An O atom (bonded to 3 Al at 1.75 to 1.99 Å; 1.8 Å into the amorphous Al2O3 from the interface) in a stack of bilayer of a-HfO2 on top of a-Al2O3 was studied in HSE06 (remark: one small model of the interface), where its intrinsic-atomic-orbital (IAO) charge of O (ground state) equals -0.91 e.

the gas-phase ligand exchange BCl3 + Al(N(CH3)2)3 → BCl2N(CH3)2 + Al(N(CH3)2)2Cl was studied in transition-state theory with Eckart tunneling on ωB97M-V//ωB97X-D3(BJ) (remark: not checked against measurements; in ωB97M-V at 300 °C it's limited by collisions, so only an upper bound; overstated, as the saddle lies below the reactants; the pair may be trapped as a complex), where its log10 of the reaction probability per collision (100 °C, high-pressure limit) equals 0.0, its log10 of the reaction probability per collision (200 °C, high-pressure limit) equals 0.0, its log10 of the reaction probability per collision (300 °C, high-pressure limit) equals 0.0 and its log10 of the reaction probability per collision (400 °C, high-pressure limit) equals 0.0.

oxygen-deficient ferroelectric o-phase Hf0.5Zr0.5O2 (Pca2_1), uncompensated, O-site vacancy fraction 3.12% (stress-free, one quasi-random Hf16Zr16O62 cell, uniform polarization reversal with the polar and spacer layers swapping roles) was studied in PBEsol (remark: not checked against measurements), where its switching barrier equals 62.7 meV per formula unit, its energy of the reversed state relative to the start, with the dopants left in place equals 14.7 meV per formula unit and its spontaneous polarization (half the charge switched along c) equals 55.5 μC/cm².

F impurity at the Σ7 (321)[-111] symmetric tilt grain boundary of face-centered cubic Rh (one solute atom per 0.81 nm²) was studied in r2SCAN (remark: not checked against measurements; the host has moments that may be an artifact), where its free-surface segregation energy from a substitutional site in bulk Rh (negative if bound) (solute at its most stable site on either fracture surface) equals -4.29 eV.

The Cu–vacancy complex (CuZn–VO) in zinc(II) oxide (charge +2, spin 1/2, about Cs symmetry, nucleus: Cu with 3 O at 1.85 to 1.89 Å, part of the defect and with the most spin) was studied in PBEsol on HSE06 geometries (remark: transition-metal guests' couplings missed their lab check; much of the isotropic part may be the PAW potential's error; the orbital term is left out, and may be large), where its isotropic ⁶³Cu hyperfine coupling a equals -136 MHz.

the gas-phase dissociation i-C3F7 → CF3CCF3 + F (parent molecule: heptafluoroisopropyl radical) was studied in B2GP-PLYP-D3(BJ)//ωB97X-D3(BJ) (remark: not checked against measurements), where its bond dissociation energy at 0 K equals 5.07 eV.

Within rev-vdW-DF2//r2SCAN+rVV10, AlMe3 adsorbed on hydroxylated hexagonal La2O3(0001), with 10.0 OH per nm² (coverage 0.83 per nm², intact) (remark: not checked against measurements; one of several forms of this termination; the surface is metastable, as it has a lower form; a bond of the surface opens) is found to have an adsorption energy (against half a free Al2Me6 molecule) of -1.46 eV.

Within r2SCAN+rVV10, SiMe3F adsorbed on hydroxylated monoclinic ZrO2(-111), with 4.5 bridging OH per nm² (coverage 0.75 per nm², intact) (remark: at best metastable, as a reacted form is lower in r2SCAN+rVV10) is found to have a deformation energy of the surface of 0.07 eV, a deformation energy of the adsorbate of 0.04 eV, an interaction energy of the deformed adsorbate and surface of -0.95 eV and a nonlocal dispersion term of the adsorption energy of -0.36 eV.